Crystal & Symmetry & System & Method & Remark & Reaction energy for N₂ release in the random phase approximation [eV per molecule] \\
\hline
zinc-blende VN & F-43m & reaction: release_N2 & the RPA on a reaction (on r²SCAN's orbitals, with some energies from r²SCAN) & from its rivals & 2.54 \\